Task: estimate the PBEsol result for the step along [1-12] on the (110) surface of Cu (space group Fm-3m, no. 225) (vicinal (11 9 -1), 10.3 Å terraces, step height 1 ML, no reconstruction, Cu site with CN = 6 for r_cut = 3.03 Å).
Answer: z − z_bulk (z along the outward normal of the vicinal surface) -0.16 Å, mean signed deviation of bond lengths from their bulk values -2.9 % and centroid of the occupied d-projected DOS with respect to EF -2.31 eV

Task: estimate the scalar-relativistic r2SCAN result for a free pair of neutral palladium and bismuth atoms (lowest state found, V(r)/(Z_1Z_2e²/4πε_0r)) (remark: not checked against measurements; lacks spin-orbit coupling, which matters here).
Answer: interatomic screening function at 1.2 Å separation 0.00300, interatomic screening function at 1.3 Å separation 0.00210, interatomic screening function at 1.4 Å separation 0.00144, interatomic screening function at 1.5 Å separation 0.000976, interatomic screening function at 1.6 Å separation 0.000647 and interatomic screening function at 1.8 Å separation 0.000243

Task: estimate the scalar-relativistic r2SCAN result for a free pair of neutral fluorine and bromine atoms (lowest-energy spin-unrestricted solution found) (remark: spin-contaminated, so the true ground state's may differ).
Answer: excess of α over β electrons at an interatomic distance of 0.45 Å 0.00

Q: What does r2SCAN on HSE06 geometries give for a vacancy–N defect pair (Vac_O–N_O) in monoclinic HfO2 (charge 0, spin 1/2, on the O site with 4 Hf at a mean 2.20 Å and the O site with 3 Hf at a mean 2.08 Å, about C1 symmetry, nucleus: Hf with 6 O at 2.03 to 2.23 Å, with the most spin)?
A: The Voronoi spin population of the atom is 0.287 electrons.

Q: What does harmonic transition-state theory on RPBE//rev-vdW-DF2 give for dissociation of adsorbed SiClI3 into SiClI2* and I* on Si-terminated TaSi2(10-12)?
A: The log10 γ at 300 °C, γ = reaction probability per gas-surface collision is -10.0.

Q: What does PBE0-D3(BJ)//ωB97X-D3(BJ) give for the gas-phase dissociation Se(OH)(OiPr) → Se(OH) + OiPr (remark: not checked against measurements)?
A: The D_0 is 2.39 eV.

Q: What does r2SCAN give for an In atom (bonded to 5 O; 3.55 Å from the defect) at interstitial H (charge +1; as a hydroxyl; nearest metals Zn at 2.3 Å, Zn at 2.3 Å, In at 2.6 Å, In at 2.9 Å and In at 3.0 Å) in amorphous phase of In-Ga-Zn-O with 3:1:2 cation stoichiometry (remark: not checked against measurements; a learned potential made the glass; without the cell's charged background, about 0.2 eV higher per unit of positive charge; with the core hole its sign may differ)?
A: The initial-state In 1s core-level shift (CLS) from the mean In binding energy in the defect-free film is 0.29 eV and the initial-state In 1s core-level shift (CLS) from the same atom's binding energy in the pristine structure is 0.23 eV.

Task: estimate the r2SCAN+rVV10 result for the reaction Ca-O + H2O → Ca-OH + H-O of one molecule with one Ca-O bond in CaMgSi2O6 glass (at one 2.36 Å bond picked as typical, with the attacked Ca bonded to 6 O, and the leaving O to 1 Si, 1 Mg and 1 Ca at angles of 104° and 129° to the bond) (remark: barely checked against measurements; a learned potential made the glass; other bonds change too; probably about 0.2 eV too low, to judge by coupled cluster on molecules; the search is unsure in glasses with a metal; the attacked bond doesn't fully break).
Answer: energy of the activated complex relative to the free gas and the bare glass 0.91 eV and transition-state energy above the molecule's lowest state beside the bond 1.98 eV

Task: estimate the RPBE result for a single Sb atom adsorbed on Ti(0001) (unreacted with the surface) (remark: the same calculation in r2SCAN+rVV10 missed its lab check; the slab's magnetism may be an artefact).
Answer: adatom binding energy Eb, free-atom reference (positive = bound) 3.95 eV

Task: estimate the ωB97M-V/SMD//B3LYP-D4 result for the aqueous cleavage of the Si-Si bond of Si(SiH3)(OH)F-SiH3 (a cluster model of silicon) by OH⁻ (3 further explicit waters, etchant at 1 mol/L, associative path) (remark: this method missed its lab check).
Answer: gas-phase electronic component of the free-energy barrier at 25 °C 37.2 kJ mol⁻¹, continuum solvation term of the activation Gibbs energy ΔG‡ at 25 °C 5.4 kJ mol⁻¹, zero-point energy contribution to the Gibbs free energy of activation at 25 °C -8.2 kJ mol⁻¹, thermal enthalpy part of the Gibbs energy barrier at 25 °C -6.4 kJ mol⁻¹ and entropic barrier −TΔS‡ at 25 °C 14.8 kJ mol⁻¹

Q: What does harmonic transition-state theory on r2SCAN+rVV10//rev-vdW-DF2 give for H transfer from adsorbed CH2 to the Mo/Si-terminated tetragonal MoSi2(110) surface to give CH* and H* (remark: the same calculation in rev-vdW-DF2 missed its lab check on barriers)?
A: The log10 of the forward rate constant in s⁻¹ at 200 °C is 11.7, the log10 of the forward rate constant in s⁻¹ at 300 °C is 12.0, the log10 of the forward rate constant in s⁻¹ at 400 °C is 12.2 and the log10 of the backward rate constant in site⁻¹ s⁻¹ at 300 °C and unit coverages is 5.7.

Task: estimate the PBE0-D3(BJ) on r2SCAN+rVV10 geometries result for the reaction Si-Si + NH3 → Si-NH2 + H-Si of one molecule with one Si-Si bond in SiOₓ glass (x = 1.5, simulated as Si44O66) (3 typical bonds, averaged) (remark: barely checked against measurements; the glass is a bond-switching model; probably about 0.2 eV too low, to judge by coupled cluster on molecules; many such bonds gave no path).
Answer: energy of the activated complex relative to the free gas and the bare glass 2.63 eV